Calculated properties

r2SCAN+rVV10 predicts that Th(PO₂F₂)(PO₄) (P2₁/c, no. 14) has a shear modulus μ of 26 GPa and a modulus of elasticity in tension of 63 GPa.
r2SCAN+rVV10 predicts that CsCdScSe₃ (Cmcm, no. 63) has a mean atomic volume of 29.1 Å^3/atom.
DFT-r2SCAN gives KBaPO₄ (Pnma, no. 62) a mass per unit volume of 4.13 g/cm^3, a decomposition energy (negative if stable) of -33 meV/atom and a cohesive energy of the solid of 5.41 eV atom⁻¹. As measured, KBaPO4 (Pnma) has a density of 4.14 g/cm³ (Eu-doped).
DFT-HSE06 gives Se₂Br₃Cl (R3, no. 146) a calculated E_g^dir of 2.75 eV.
DFT-HSE06 gives Cs₂PbBrF₅ (Cm, no. 8) a calculated E_g^dir of 3.97 eV.
r2SCAN+U predicts that CoO(OH) (Pnma, no. 62) (spin-unpolarized) has an E_f of -1.19 eV atom⁻¹.
DFT-r2SCAN predicts that Mg2Rh5H11 (I-4m2) has a mass per unit volume of 6.06 g/cm^3, a cohesive energy of the solid of 3.27 eV atom⁻¹ and a N(E_F) of 0.245 per eV per atom.
r2SCANh predicts that LuBO3 (Cmc21) has a calculated band gap of 4.39 eV.